Computed values

Q: What does HSE06 hybrid DFT give for a vacancy of Ti in anatase TiO2 (I41/amd) (in its lowest form at each charge) (remark: an unsure charge correction; not checked against measurements)?
A: The relaxation volume (charge -4, Fermi level at the valence band top) is 4.7 Å³ and the relaxation volume (charge -4, Fermi level at the conduction band bottom) is 5.6 Å³.